Computed values

RPBE//rev-vdW-DF2 gives Ir(CH2CHCH2)(CO)3* → Ir(CH2CHCH2)(CO)2* + CO* on Ir(111) with 5.6 CO/nm² preadsorbed (1.61 nm² surface supercell) (remark: the barrier may be far too high, as the path may not begin at the reactant's lowest pose; the clean surface's value is doubtful; it binds differently on the clean surface) a ΔEa,app (covered − clean), with gas-phase reference states of 2.44 eV.
r2SCAN+rVV10 on rescaled r2SCAN geometries gives interstitial F in Os (P63/mmc) (under 1 bar each of HF and H2, if no compound forms) (remark: not checked against measurements) a common logarithm of the equilibrium F-to-host atom ratio in solid solution at 100 °C of -109.0, a common logarithm of the equilibrium F-to-host atom ratio in solid solution at 400 °C of -62.6 and a common logarithm of the equilibrium F-to-host atom ratio in solid solution at 800 °C of -41.0.
HSE06-D3(BJ)//r2SCAN+rVV10 gives the reaction Pb* + 2 F* + 2 HCl(g) → Pb vacancy + PbCl2(g) + 2 HF(g) at a top Pb atom (originally bonded to 7 F) on β-PbF2 (111) facet (surface unit cell of 1.35 nm²) (remark: r2SCAN+rVV10 missed its lab check on which materials etch; may include a rearrangement of the surface; the vacancy's form may be peculiar to r2SCAN+rVV10) a ΔE_overall per atom removed of 2.19 eV.
RPBE on rescaled r2SCAN geometries gives an isolated [2-1-10] nanowire with a diameter of 0.74 nm, made of trigonal Cu2Al3 (P-3m1) (Al7Cu5 per period, 12 atoms in total) (remark: not checked against measurements; partly reconstructed from the ideal cut) an energy ΔE above the bulk crystal at T = 0 K with Cu metal as the reservoir for atoms in excess of stoichiometry of 0.597 eV atom⁻¹ and a 0 K surface excess energy per nominal area with a metallic Cu reservoir for off-stoichiometric atoms of 1.17 J m⁻².
r2SCAN on HSE06 geometries predicts that Nb on Zr's site next to Y on Zr's site in monoclinic ZrO2 (P21/c) (charge +1, spin 1/2, about C1 symmetry, nucleus: Zr with 7 O at 2.03 to 2.34 Å, 2.17 Å from the atom with the most spin) has a CQ(⁹¹Zr) of 22.5 MHz and a site spin magnetisation (Voronoi-cell integration) of -0.016 electrons.
transition-state theory on HSE06-D3(BJ)//r2SCAN+rVV10 predicts that the etch step CH3F(g) → CH3 (on 1 S) + F (on 1 Zn) (CH3F breaking its C-F bond) on bare zinc-blende ZnS(110) (surface unit cell of 1.22 nm²) (remark: not checked against measurements) has a log10 of the rate per vacant site in s⁻¹ for barrier crossing from the gas phase, 1 Torr and 25 °C of -13.7, a log10 of the rate per vacant site in s⁻¹ for barrier crossing from the gas phase, 1 Torr and 250 °C of -7.1, a log10 of the rate per vacant site in s⁻¹ for barrier crossing from the gas phase, 1 Torr and 600 °C of -3.3, a log10 k (k in s⁻¹) at 25 °C, starting from the adsorbed state of -9.9, a log10 k (k in s⁻¹) at 250 °C, starting from the adsorbed state of -0.9 and a log10 k (k in s⁻¹) at 600 °C, starting from the adsorbed state of 4.0.
r2SCAN meta-GGA predicts that O vacancy with added F near the amorphous HfO2/amorphous Al2O3 interface (0.9 angstroms inside the HfO2 (amorphous) from interface 1) (remark: one site in one model; a nearby site is lower; a lower state of another sort isn't counted; not checked against measurements) has a binding energy of F relative to a free F atom (positive if bound), charge state +1 before and after binding of 7.40 eV.
r2SCAN meta-GGA predicts that an ordered alloy with Sb substituting for 1 of 16 Ge atoms in germanium (Ge) (Fd-3m) (R3m Ge15Sb cell, zero net charge, [111] tensile loading, transverse and shear stresses relaxed) has a shortest Ge–Ge bond length at peak stress among bonds present in the unstrained crystal of 2.48 Å, a length of the longest original Ge–Ge bond at the stress maximum of 2.96 Å, a shortest interatomic distance d(Ge–Sb) at the highest stress for pairs that were neighbours before straining of 2.67 Å and a d_max(Ge–Sb) at peak stress over pairs that are neighbors at zero strain of 3.06 Å.
RPBE//r2SCAN+rVV10 predicts that the etch step (*N)SiF3 + HF(g) + HF(g) → *NH + HF(g) + SiF4(g) (HF breaking the last Si-N back bond, with a second HF as the proton's relay; once the site has reacted with 2 HF) on amorphous Si3N4 with 4.3 NH2 and 4.3 NH per nm² (at a site where one Si atom starts bonded to F at 1.58, F at 1.58, F at 1.58, N at 1.67 Å, 1.16 nm² cell) (remark: r2SCAN+rVV10 missed its lab check on barriers; a higher saddle may lie on the way; its edge-sharing tetrahedra may be unusually reactive; one patch of a glass that a learned potential made; one site of one small amorphous model; the surface is metastable, as it has a lower form) has an activation energy from the adsorbed state of 1.54 eV, a transition state energy with respect to the separated reactants of 0.57 eV, a barrier for the reverse step, starting from the adsorbed products of 1.32 eV and an overall barrier including desorption (largest rise from any state to a later one) of 1.54 eV.
B3LYP-D4/C-PCM predicts that the third transition state in the aqueous cleavage of the Si-Si bond of SiH(OH)2-SiH3 (a cluster model of silicon) by NH2O⁻ (3 further explicit waters, etchant at 1 mol/L, associative path; at this point: H transfer) has a Si–Si(leaving group) distance of 4.108 Å and an imaginary frequency magnitude of 889 1/cm.
HSE06 ΔSCF on r2SCAN+rVV10 geometries gives a surface O atom (bonded to 2 Hf, and to C of the adsorbate; 2.3 Å below the adsorbate-free surface's top heavy atom) beside intact adsorbed CF2 on a-HfO2 (6.7 OH/nm²) (coverage = 0.84/nm2) (remark: its lab check passed, but had no case like this; one small patch, and a learned potential made the glass; partly dissociated, with a bond stretched by over 18%; at best metastable, as a reacted form is lower; a bond of the surface opens) a binding energy Eb of the oxygen 1s level with respect to the vacuum level of the surface without adsorbates (calibrated to one measured line) of 536.12 eV and a ΔEB(O 1s) relative to the substrate line of 1.77 eV.
harmonic transition-state theory on rev-vdW-DF2 predicts that the reaction Rh(acac)(CO)* → Rh(acac)* + CO* on Rh(100) (acac: acetylacetonate) (remark: this method missed its lab check on barriers) has a log10 of the forward rate constant in s⁻¹ at 200 °C of 7.9, a log10 of the forward rate constant in s⁻¹ at 300 °C of 8.8, a log10 of the forward rate constant in s⁻¹ at 400 °C of 9.4 and a base-10 logarithm of the per-site reverse rate constant in s⁻¹ at 300 °C and unit coverages of 9.7.
G0W0@ωB97X-D3(BJ)//ωB97X-D3(BJ) predicts that gaseous ZnF(acac) (name: (acetylacetonato)fluorozinc) (remark: not checked against measurements) has a binding energy of occupied level 2, counted from the highest, with levels of like energy grouped of 10.4 eV, a binding energy of occupied level 3, counted from the highest, with levels of like energy grouped of 12.1 eV, a binding energy of occupied level 4, counted from the highest, with levels of like energy grouped of 12.6 eV, a binding energy of occupied level 5, counted from the highest, with levels of like energy grouped of 13.0 eV, a binding energy of occupied level 6, counted from the highest, with levels of like energy grouped of 13.0 eV and a binding energy of occupied level 7, counted from the highest, with levels of like energy grouped of 13.6 eV.
r2SCAN+rVV10 predicts that calcium and zirconium co-doped GaN, hexagonal BN-like polymorph with planarity enforced, 8.33% and 8.33% of cation sites respectively (epitaxial constraint: wurtzite-phase (0001), biaxial strain -2%, single quasirandom configuration, Ga40Ca4Zr4N48) has an effective coordination number of Ga of 3.2, an average bond length lav of Ga of 1.849 Å, an effective coordination number of Ca of 4.1, an average bond length lav of Ca of 2.213 Å, an effective coordination number of Zr of 4.0 and an average bond length lav of Zr of 2.045 Å.
HSE06-D3(BJ)//r2SCAN+rVV10 predicts that a neutral S atom on C's site in H-covered 4H-SiC(11-20) (1.07 nm² cell) (remark: r2SCAN+rVV10 missed its lab check; the dopant has lost some of that site's bonds) has an E_seg,5→surf (negative if favorable) of -1.53 eV and a segregation energy from the fifth atomic layer to the top atomic layer, with that site's H gone to the gas as ½ H2 (negative if favourable) of -2.26 eV.
PBEsol on HSE06 geometries predicts that the Pt-Na pair (Pt_Si–Na_i) in silicon-I (charge 0, spin 1/2, about C1 symmetry, nucleus: Na with 9 Si at 2.51 to 2.83 Å and 1 Pt at 2.67 Å, part of the defect, 2.67 Å from the atom with the most spin) (remark: the ground state is unsure; the isotropic part lacks core polarization) has a ²³Na Fermi contact term of 0.01 MHz and an anisotropic ²³Na hyperfine constant b (A∥ = a + 2b) of 0.34 MHz.
LAK on r2SCAN geometries predicts that an O vacancy with one H 3.4 Å away (charge 0; as H on metal; the missing O was bonded to 1 In, 2 Ga and 1 Zn; the metals nearest to the vacant site are In at 1.8 Å, Zn at 2.0 Å, Ga at 2.5 Å, Ga at 3.2 Å and Ga at 3.3 Å) in a-In–Ga–Zn–O with cation ratio In:Ga:Zn = 1:2:1 (remark: not checked against measurements; a learned potential made the glass; this form is never the stable one in HSE06) has a standard deviation of the full EPR spectrum due to In, Ga and H hyperfine splittings of 533.9 mT, a square root of the second central moment of the full EPR spectrum due to In, Ga and H hyperfine interactions without the nucleus contributing most of 4.9 mT and a spin delocalization (participation ratio, fraction of the ~170-atom cell) of 0.030.
HSE06 hybrid DFT predicts that the Ca-In pair (CaGa–InGa) in β-gallia (charge 0, spin 1/2, on the Ga site with 6 O at a mean 2.00 Å and the Ga site with 6 O at a mean 2.00 Å, about C1 symmetry, nucleus: In with 6 O at 2.08 to 2.21 Å, part of the defect, 5.03 Å from the atom with the most spin) (remark: the isotropic part lacks core polarization) has an isotropic part of the ¹¹⁵In hyperfine interaction of -2.69 MHz and an anisotropic ¹¹⁵In hyperfine interaction constant b (A∥ = a + 2b) of 0.23 MHz.
r2SCAN meta-GGA gives InSb (F-43m) with Ge on 6.25% of the In sites (9.0×10²⁰ cm⁻³) (periodic array of neutral dopants, at the undoped r2SCAN+rVV10 lattice) (remark: not checked against measurements; rough, as the carriers share unlike valleys) a mean linear strain ε_lin if the fixed-cell constraint were released of -0.103 %, a solute lattice expansion coefficient (linear strain per solute number density) of -1.14 Å^3 and a calculated bandgap shift caused solely by the dopants' lattice strain of 0.019 eV.
HSE06+D3(BJ) predicts that an O vacancy in the interfacial region between an amorphous Al2O3 film and the SnO(001) substrate (Al2O3 (amorphous), 1.5 Å in from interface 2, site with aluminum coordination 3, μe at the SnO valence band top, energy referred to O2 molecules) (remark: one site in one model; not checked against measurements) has a formation energy (q = +1) of 6.95 eV and a formation energy (q = 0) of 6.51 eV.
HSE06 on r2SCAN geometries gives bulk AlP (F-43m) in which 3.12% of the phosphorus sites are occupied by sulfur (impurity density 7.6×10²⁰ cm⁻³) (periodic dopants in the neutral charge state, lattice vectors of the r2SCAN-relaxed undoped host, spin-orbit effects omitted) (remark: this method missed its lab check) a Fermi level relative to the valence band maximum of 2.631 eV, an electron Drude effective mass of 0.404 m_0 and an ωp (unscreened) of 1.61 eV.
HSE06 on r2SCAN geometries predicts that a Ga atom (bonded to 5 O; 3.64 Å from the defect) at an O vacancy (charge 0; the missing O was bonded to 1 In and 2 Ga; nearest metals Ga at 1.5 Å, In at 1.9 Å, Ga at 2.2 Å, Ga at 3.4 Å and Ga at 3.5 Å) in a-In–Ga–Zn–O with cation ratio In:Ga:Zn = 3:2:1 (remark: such values missed their lab check; a learned potential made the glass) has a ⁷¹Ga QCC (C_Q) of 12.7 MHz.
r2SCAN meta-GGA gives the Li-vacancy pair (LiBe–VO) in alpha-beryllia (defect charge of +1) (remark: such values missed their lab check, which had only other elements; functionals differ on Be's initial-state shifts) an initial-state EB(defective) − EB(pristine) for Be 1s, averaged over 2 atoms 2.5 Å from the defect center of 1.13 eV, an initial-state Be 1s core-level shift ΔEB with respect to the perfect crystal for the atom at 2.6 Å from the defect centre of 1.06 eV, an initial-state EB(defective) − EB(pristine) for Be 1s, averaged over 2 atoms 2.8 Å from the defect center of 0.19 eV and an initial-state EB(defective) − EB(pristine) for Be 1s, averaged over 2 atoms 3.4 Å from the defect center of 0.06 eV.
ωB97M-V/C-PCM//B3LYP-D4 gives HF cleavage of the Si-O bond in Si(CF3)(OH)2-OSiH3, a cluster model of a low-k film or silane monolayer, in aqueous solution (3 additional explicit water molecules, 1 M etchant, associative mechanism) (remark: this method missed its lab check) a Gibbs free energy of the reactant complex relative to the separated reactants at 25 °C of 19.1 kJ/mol, a free energy of TS1 with respect to the isolated reactants at 25 °C (Si–F formation with 2 H transfers) of 38.5 kJ/mol, a Gibbs free energy at 25 °C of adduct intermediate Int1 referenced to the infinitely separated reactants of 22.0 kJ/mol, a ΔG of the second intermediate vs. separated reactants (adduct, 25 °C) of 28.6 kJ/mol and a ΔG(separated reactants → product complex) at 25 °C of 18.8 kJ/mol.
PBEsol on rescaled r2SCAN geometries predicts that H trapped at a vacancy of Si in Ti5Si3 (P63/mcm) (H next to 3 Ti, including the vacancy's formation, H taken from H2 gas, removed Si referred to the pure element) (remark: not checked against measurements) has an E_sol (no ZPE) of 3.09 eV and an energy of dissolution (r2SCAN ZPVE included) of 3.15 eV.
rev-vdW-DF2 predicts that H adsorbed on W(110) (most favorable site of the most weakly adsorbed atom at a surface coverage of 10.5 H atoms per nm² (6 per supercell), the rest left on the surface) has a height h of H above the top atoms of the bare surface of 1.12 Å, a shortest d(H–W) of 1.92 Å, a distance from H to its nearest H neighbor in the adlayer of 2.74 Å and a Bader charge of the hydrogen atom of -0.43 e.
HSE06-D3(BJ)//r2SCAN+rVV10 predicts that the reaction O-SiH3* + H2O → O-SiH2(OH)* + H2 (co-reactant's ligand exchange; following O-H* + SiH3(NiPr2) → O-SiH3* + HNiPr2; the grafted Si is bonded to one O of the surface) on hydroxylated Al2O3(0001) of the α phase, with 15.3 bridging OH groups per nm² (1.37 nm² surface cell) has a calculated thin-slab Eg including surface states prior to reaction of 5.82 eV, a vacuum-referenced highest occupied level of the unreacted slab of -6.58 eV, an E_LUMO of the slab vs. vacuum (before the step) of -0.76 eV, a calculated thin-slab band gap including surface states at the transition state of 5.15 eV, a calculated band gap of the thin slab after the reaction step (surface states included, any gas-phase product removed) of 5.97 eV and a highest occupied level of the slab relative to the vacuum level after the reaction and removal of any gaseous product of -6.86 eV.
r2SCAN+rVV10 predicts that a Si dangling bond (backed by three N) near the interface of Si3N4 on GaN(1-100) (4.5 Å into the amorphous Si3N4 from interface 1, total charge 0, reaction: Si• + H2 → Si-H + H) (remark: one path at one site in one model; the released atom ends up bonded, not free; not checked against measurements) has an activation barrier in the forward direction of 0.44 eV.
optB88-vdW//rev-vdW-DF2 predicts that the reaction Ni(iPr-amd)2* → Ni(iPr-amd)* + iPr-amd* on Al/Ni-terminated NiAl(110) precovered with 8.5 H per nm² (1.64 nm² cell, iPr-amd: N,N'-diisopropylacetamidinate) (remark: the same calculation in rev-vdW-DF2 missed its lab check on clean surfaces' barriers; the barrier may be far too high, as the path may not begin at the reactant's lowest pose; the surface itself rearranges; any barrier to entering the layer is left out; DFT didn't follow the whole path) has an ETS − E(gas-phase reactant) of -1.41 eV.
r2SCAN on HSE06 geometries predicts that the F-F pair (FO–FO) in C-type yttrium(III) oxide (charge +1, spin 1/2, about C1 symmetry, nucleus: Y with 5 O at 2.21 to 2.35 Å and 1 F at 2.49 Å, 4.07 Å from the atom with the most spin, mean of 2 alike) (remark: hardly checked against measurements for such a metal; this charge is never the stable one; the orbital term is left out, and may be large; the isotropic part lacks core polarization) has an isotropic hyperfine constant a of yttrium-89 of -29.3 MHz and a ⁸⁹Y dipolar hyperfine coupling constant T (A∥ = A_iso + 2T) of -3.54 MHz.
HSE06 hybrid DFT gives a Si dangling bond (backed by three Si, a model of the Pb1 centre) with added S near the interface of Si4O5N2/Si(001) interface (distance from interface 2 into the Si: 1.1 Å) (remark: one site in one model; shallow levels aren't counted; a lower structure may be missing; the passivant also bonds to other atoms) a thermodynamically stable charge state with the Fermi level at the Si valence band maximum of 1 e and an equilibrium charge state at EF = EC in Si of -1 e.
LAK on r2SCAN geometries gives an In atom (bonded to 5 O; 3.36 Å from the defect) at an O vacancy with one H 2.8 Å away (charge -1; as H on metal; the missing O was bonded to 3 In; the metals nearest to the vacant site are In at 1.5 Å, In at 1.9 Å, In at 2.3 Å, In at 2.8 Å and In at 3.4 Å) in amorphous In-Zn oxide (In:Zn = 5:1) (remark: such values missed their lab check, which had only other elements; a learned potential made the glass; metals trap two of the electrons, and in HSE06 such forms are almost never as stable as charge +1; the sign means little, as η is near 1) a ¹¹⁵In nuclear quadrupole coupling constant (C_Q) of 99 MHz.